Simulation summary

| compound | symmetry | case | method | remark | result |
|---|---|---|---|---|---|
| zinc-blende GaAs | F-43m | Ni on Ga's site, neutral, 3 unpaired electrons, 1e20 defects/cm³ | PBEsol (partly with r2SCAN force constants) + T-matrix and Boltzmann transport | the same calculation in r2SCAN missed its lab check; leaves out scattering by the defect's spin or reorientation; from a small supercell, whose images affect the defect strongly; sensitive to a small gap between the defect's levels | mean phonon-defect scattering rate (0.5 THz) 0.041 ns⁻¹; mean phonon-defect scattering rate (1 THz) 0.79 ns⁻¹; mean phonon-defect scattering rate (1.5 THz) 5.0 ns⁻¹; mean phonon-defect scattering rate (2 THz) 19 ns⁻¹; mean phonon-defect scattering rate (3 THz) 31 ns⁻¹; mean phonon-defect scattering rate (4 THz) 5.5 ns⁻¹ |
| ZnSe | - | point defect P_Zn, charge +1, no free-carrier scattering, 1e20 defects/cm³ | HSE06 (partly with r2SCAN force constants) + T-matrix and Boltzmann transport | the same calculation in r2SCAN missed its lab check on dopants that give free carriers; the defect's scattering is probably a little low; from a small supercell, whose images affect the defect strongly; rough, as an atom is too loosely held to be harmonic | mean phonon-defect scattering rate (0.5 THz) 57 ns⁻¹; mean phonon-defect scattering rate (1 THz) 120 ns⁻¹; mean phonon-defect scattering rate (1.5 THz) 71 ns⁻¹; mean phonon-defect scattering rate (2 THz) 53 ns⁻¹; mean phonon-defect scattering rate (3 THz) 49 ns⁻¹ |